First-principles data

When IrCu2Al4 (No. 65) (at a pressure of 3 GPa) is calculated with r²SCAN, the maximum distance from Cu to its first-shell neighbors is 3.028 Å and the relative volume change is -1.914 %.
When Pt2NiCu9 (Cmmm) (+1.5% biaxial strain in the (001) plane) is calculated with r²SCAN, the maximum distance from Cu to its first-shell neighbors is 2.712 Å and the strain perpendicular to the (001) plane is -2.417 %.
When Hf6Co4Cu5Au (Amm2) (at 8 GPa) is calculated with r²SCAN, the maximum distance from Cu to its first-shell neighbors is 3.131 Å and the relative volume change is -4.653 %.
We ran GGA-PBEsol on CuCo2CrO4 (No. 12) (under biaxial strain of +2.4% in the (001) plane) and found that its maximum distance from Cu to its first-shell neighbors is 1.910 Å and its strain perpendicular to the (001) plane is -2.394 %.
When Ag3Cu3Pt (No. 63) (under biaxial strain of +0.5% in the (100) plane) is calculated with r²SCAN, the maximum distance from Cu to its first-shell neighbors is 3.099 Å and the strain perpendicular to the (100) plane is -0.560 %.
When Rh2NiCuAl4 (No. 38) (at a pressure of 20 GPa) is calculated with r²SCAN, the maximum distance from Cu to its first-shell neighbors is 3.094 Å and the relative volume change is -8.602 %.
When Au2CuSn4 (No. 12) (under biaxial strain of +1.5% in the (010) plane) is calculated with r²SCAN, the maximum distance from Cu to its first-shell neighbors is 2.745 Å and the strain perpendicular to the (010) plane is -1.524 %.
When CoCuInSb (No. 10) (ε_[010] = +0.8%, uniaxial) is calculated with r²SCAN, the maximum distance from Cu to its first-shell neighbors is 2.712 Å and the average transverse strain is -0.232 %.
We ran r²SCAN on Cu4Al2InBS8 (C2) (-1% biaxial strain in the (001) plane) and found that its maximum distance from Cu to its first-shell neighbors is 2.415 Å and its strain perpendicular to the (001) plane is 0.835 %.
When FeCu2 (Fmmm) is calculated with GGA-PBEsol (remark: not the ground state), the maximum distance from Cu to its first-shell neighbors is 2.557 Å.
We ran r²SCAN on Ni3AgCuGa3 (No. 25) and found that its maximum distance from Cu to its first-shell neighbors is 2.735 Å.
We ran r²SCAN on Ca2Cu3PdGe2P2 (No. 5) (under biaxial strain of +1.6% in the (001) plane) and found that its maximum distance from Cu to its first-shell neighbors is 2.479 Å and its strain perpendicular to the (001) plane is -1.461 %.
When CuWS4 (No. 13) (at a pressure of 6 GPa) is calculated with r²SCAN, the maximum distance from Cu to its first-shell neighbors is 2.447 Å and the relative volume change is -8.277 %.
When Zr3Ir2Cu (Cmmm) (-4.5% uniaxial strain along [001]) is calculated with r²SCAN, the maximum distance from Cu to its first-shell neighbors is 2.838 Å and the average transverse strain is 2.184 %.
When NbWPtCu (Pmm2) (at 16 GPa) is calculated with r²SCAN, the maximum distance from Cu to its first-shell neighbors is 2.777 Å and the relative volume change is -5.580 %.
When orthorhombic SrCuO2 (at a pressure of 15 GPa) is calculated with r²SCAN, the maximum distance from Cu to its first-shell neighbors is 1.917 Å and the relative volume change is -11.92 %.
We ran GGA-PBEsol on Ni2AgCu5 (C2/m) (+2% biaxial strain in the (010) plane) and found that its maximum distance from Cu to its first-shell neighbors is 2.729 Å and its strain perpendicular to the (010) plane is -1.514 %.
We ran r²SCAN on ZrCuAl (No. 74) (ε_[010] = +1.5%, uniaxial) and found that its maximum distance from Cu to its first-shell neighbors is 2.579 Å and its average transverse strain is -0.300 %.
We ran r²SCAN on Hf2Ti2PdCu (No. 65) (under biaxial strain of -3.6% in the (001) plane) and found that its maximum distance from Cu to its first-shell neighbors is 3.066 Å and its strain perpendicular to the (001) plane is 4.190 %.
When ordered BaLaCuSe1.5S1.5 (No. 6) (under biaxial strain of +4.5% in the (001) plane) is calculated with HSE, the maximum distance from Cu to its first-shell neighbors is 2.924 Å and the strain perpendicular to the (001) plane is -2.827 %.
We ran r²SCAN on Zr2MnCu (No. 71) and found that its maximum distance from Cu to its first-shell neighbors is 3.223 Å.
We ran r²SCAN on wurtzite-stannite CZGeSe (under biaxial strain of -0.8% in the (100) plane) and found that its maximum distance from Cu to its first-shell neighbors is 2.413 Å and its strain perpendicular to the (100) plane is 0.689 %.
We ran HSE on CuAuBi2Te6 (No. 8) (ε_[001] = +0.8%, uniaxial) and found that its maximum distance from Cu to its first-shell neighbors is 2.626 Å and its average transverse strain is -0.265 %.
We ran HSE on CuFeBr2I2 (No. 1) (under biaxial strain of +2% in the (001) plane) and found that its maximum distance from Cu to its first-shell neighbors is 2.610 Å and its strain perpendicular to the (001) plane is -1.496 %.